At the r²SCAN shifted to the HSE06 gap+SOC level, monoclinic Ba2CaAl2Sb4 (C2/m, #12) shows a n(0) of 3.50, a high-frequency dielectric constant ε∞ of 12.2, an index of refraction at 589 nm of 3.79, a long-wavelength refractive-index anisotropy of 0.245, a birefringence at 589 nm of 0.397 and an energy at which direct absorption first reaches 1 per micrometre of 0.51 eV.